| Formula | Case | Functional | Remark | Mean Born effective charge of Er along a [e] | Mean Born effective charge of Er along b [e] | Mean Born effective charge of Er along c [e] | Mean Born effective charge of O along a [e] | Mean Born effective charge of O along b [e] | Mean Born effective charge of O along c [e] |
|---|---|---|---|---|---|---|---|---|---|
| defective CaTiO$_3$ in the perovskite structure with 1 O vacancy and 2 Ti-site Er per 8 f.u. | lowest arrangement found, stress-free, space group P1, pseudocubic axes a ≤ b ≤ c | PBEsol on r²SCAN+rVV10 geometries | not checked against measurements | 4.33 | 4.42 | 4.65 | -2.71 | -2.66 | -2.52 |